formula	case	method	remark	result
bilayer of H-WSTe (S-W-Te from the bottom) on MoSe2 midway between AbA BaB and AbA CbC stacking	sites lettered from the bottom, anions in capitals, strained to a common lattice	r2SCAN+rVV10	not checked against measurements	relative stacking energy (AbA BaB set to zero) 18.93 meV per unit cell; interlayer separation measured between the facing planes of atoms 3.268 Å; change in electrostatic potential from the bottom vacuum to the top vacuum 1428.7 mV
bilayer of WSSe (Se-W-S from the bottom) on MoSSe (Se-Mo-S from the bottom) midway between AbA BaB and AbA CbC stacking	sites lettered from the bottom, anions in capitals, strained to a common lattice	rev-vdW-DF2	not checked against measurements; sensitive to the choice of valence shells	relative stacking energy (AbA BaB set to zero) 23.90 meV per unit cell; interlayer separation measured between the facing planes of atoms 3.236 Å
MoSSe/WSe2 heterobilayer with AbA CbC stacking (top layer S-Mo-Se from the bottom up)	sites lettered from the bottom, anions in capitals, strained to a common lattice	RPA@PBEsol on r2SCAN+rVV10 geometries	not checked against measurements; sensitive to the layer spacing, which this method didn't relax	relative stacking energy (AbA BaB set to zero) 16.92 meV per unit cell
bilayer of MoSSe (S-Mo-Se from the bottom) on MoSSe (Se-Mo-S from the bottom) midway between AbA BaB and AbA CbC stacking	sites lettered from the bottom, anions in capitals	LDA	not checked against measurements	relative stacking energy (AbA BaB set to zero) 23.19 meV per unit cell; interlayer separation measured between the facing planes of atoms 3.027 Å
AbA CbC-stacked heterobilayer of Janus H-MoSTe (S-Mo-Te from bottom to top) on MoSe2	sites lettered from the bottom, anions in capitals, strained to a common lattice	optB86b-vdW	not checked against measurements; sensitive to the choice of valence shells	relative stacking energy (AbA BaB set to zero) 7.52 meV per unit cell; interlayer separation measured between the facing planes of atoms 3.067 Å
antiparallel bilayer of H-MoTe2 in AbA CbC stacking	sites lettered from the bottom, anions in capitals	optB86b-vdW	not checked against measurements; sensitive to the choice of valence shells	relative stacking energy (AbA BaB set to zero) 43.46 meV per unit cell; interlayer separation measured between the facing planes of atoms 3.606 Å
bilayer of WSSe (S-W-Se from the bottom) on WSe2 midway between AbA BaB and AbA CbC stacking	sites lettered from the bottom, anions in capitals, strained to a common lattice	LDA	not checked against measurements	relative stacking energy (AbA BaB set to zero) 28.98 meV per unit cell; interlayer separation measured between the facing planes of atoms 3.163 Å; change in electrostatic potential from the bottom vacuum to the top vacuum 600.5 mV
antiparallel bilayer of MoSe2 midway between AbA BaB and AbA CbC stacking	sites lettered from the bottom, anions in capitals	r2SCAN+rVV10	not checked against measurements	relative stacking energy (AbA BaB set to zero) 22.59 meV per unit cell; interlayer separation measured between the facing planes of atoms 3.392 Å
bilayer of WSSe (S-W-Se from the bottom) midway between AbA BaB and AbA CbC stacking	sites lettered from the bottom, anions in capitals	LDA	not checked against measurements	relative stacking energy (AbA BaB set to zero) 30.15 meV per unit cell; interlayer separation measured between the facing planes of atoms 3.186 Å; change in electrostatic potential from the bottom vacuum to the top vacuum 1303.6 mV
MoSSe/MoSe2 heterobilayer with AbA CbC stacking (top layer S-Mo-Se from the bottom up)	sites lettered from the bottom, anions in capitals, strained to a common lattice	LDA	not checked against measurements	relative stacking energy (AbA BaB set to zero) 25.45 meV per unit cell; interlayer separation measured between the facing planes of atoms 3.029 Å; change in electrostatic potential from the bottom vacuum to the top vacuum 567.4 mV; rigid-layer shear mode frequency 15.7 cm⁻¹; rigid-layer breathing mode frequency 27.6 cm⁻¹
antiparallel bilayer of MoS2 midway between AbA BaB and AbA CbC stacking	sites lettered from the bottom, anions in capitals	rev-vdW-DF2 in Quantum ESPRESSO on VASP's geometries	not checked against measurements; sensitive to the choice of valence shells	relative stacking energy (AbA BaB set to zero) 20.75 meV per unit cell